First-principles data

## one H substituting for O in amorphous In-Al-Zn oxide (In:Al:Zn = 3:1:2), site-averaged
DD-PBE0 results
remark: a learned potential made the glass; not checked against measurements
reaction energy per H of filling the vacancy from H2 gas (negative if favourable) (charge 0 when empty and +1 when filled, Fermi level at the conduction band minimum): -0.18 eV
reaction energy per H of filling the vacancy from H2 gas (negative if favourable) (charge +2 when empty and +1 when filled, Fermi level at the conduction band minimum): -0.57 eV